Simulation summary

reaction Ni(tmeda)Cl2(g) + 2/3 Si3H8(g) → NiSi(s) + tmeda(g) + SiCl2(g) + 8/3 H2(g), tmeda: tetramethylethylenediamine
functional: rev-vdW-DF2
remark: this method missed its lab check, putting depositions too far uphill
reaction energy without zero-point or thermal corrections: -0.87 eV
reaction Gibbs energy at 200 °C with all gaseous species at partial pressures of 1 bar: -2.99 eV
reaction Gibbs energy at 300 °C with all gaseous species at partial pressures of 1 bar: -3.37 eV
reaction Gibbs energy at 400 °C with all gaseous species at partial pressures of 1 bar: -3.76 eV